Calculated properties

Calculations on the recoil ejection of MoF from the surface of molybdenum (100) (clean starting surface, added fluorine coverage 2.5 nm⁻²) (kick along the outward normal to the group MoF as a whole with ligands that it shared with its neighbours, which has 9 Mo-Mo and 1 F-Mo bonds to the surface and whose Mo lies 1.67 Å below the highest atom, 0.79 nm² cell at 0 K) with r2SCAN molecular dynamics (remark: not checked against measurements) yield an outward kinetic energy left to the MoF once it has escaped (estimated after a recoil of 7.908 eV) of 0.25 eV and an outward kinetic energy left to the MoF once it has escaped (estimated after a recoil of 10.68 eV) of 3.09 eV.